Computed values

At the r²SCAN level, a sheet of S$_{6}$TaTiZr shows a density of electronic states g(E) within roughly 0.2 eV on either side of the Fermi level of 0.439 states/eV per atom.

According to DFT-LDA, Ge$_{2}$SbTe$_{5}$V (P3m1, trigonal) (+1% uniaxial strain along [11-20], other dimensions held) has a density of electronic states g(E) within roughly 0.2 eV on either side of the Fermi level of 0.450 states/eV per atom, an electron spin polarization in an energy window around E$_{F}$ of 91.13 % and a largest local magnetic moment (spin contribution) of 2.616 μB.

According to GGA-PBEsol, IrRhCo2 (Cm) (-2% uniaxial strain along [010]) has a density of electronic states g(E) within roughly 0.2 eV on either side of the Fermi level of 1.446 states/eV per atom, an average Fermi velocity of 3.078 10⁵ m/s, an electron spin polarization in an energy window around E$_{F}$ of 0.26 %, a largest local magnetic moment (spin contribution) of 1.105 μB, a ΔE vs. the undeformed cell of 7.010 meV/atom and a uniaxial stress σ (positive in tension) of -9.321 GPa.

At the r²SCAN level, ordered Mg$_{0.5}$Hg$_{0.5}$S (P4/mmm, tetragonal) shows a density of electronic states g(E) within roughly 0.2 eV on either side of the Fermi level of 0.190 states/eV per atom, an average Fermi velocity of 5.129 10⁵ m/s, a modulus of rigidity (Hill average) of 30.36 GPa, an isotropic Young's modulus in the Voigt–Reuss–Hill (VRH) scheme of 80.75 GPa, an elastic stiffness c11 of 129.5 GPa and an elastic stiffness c12 of 47.19 GPa.

According to r²SCAN, Zr2Rh (I4/mcm) (-2.25% biaxial strain in the (001) plane, other dimensions held) has a density of electronic states g(E) within roughly 0.2 eV on either side of the Fermi level of 1.208 states/eV per atom, a ΔE vs. the undeformed cell of 21.43 meV/atom and a half-trace of the in-plane stress tensor (compression negative) of -8.104 GPa.

According to MS2, CaCu5-type LaCu5 (P6/mmm) has a density of electronic states g(E) within roughly 0.2 eV on either side of the Fermi level of 0.648 states/eV per atom.

At the GGA-PBEsol level, GeO$_{5}$W (Pm, monoclinic) (on the lattice of SnWO5) (remark: doubtful) shows a density of electronic states g(E) within roughly 0.2 eV on either side of the Fermi level of 0.068 states/eV per atom.

According to GGA-PBEsol, NW (P6$_{3}$/mmc, hexagonal) has a density of electronic states g(E) within roughly 0.2 eV on either side of the Fermi level of 0.396 states/eV per atom and an average Fermi velocity of 8.041 10⁵ m/s.